Simulation summary

With DFT (r2SCAN), we obtain for Cd4 Se2 Sn1 Te3 (R$\bar{3}$m, no. 166) (at the lattice parameters of Pb$_4$SnSe$_2$Te$_3$) an avg. NN distance r$_{NN}$ of 3.156 Å and a mean bond length between the Cd site and its 6 nearest neighbours of 3.179 Å.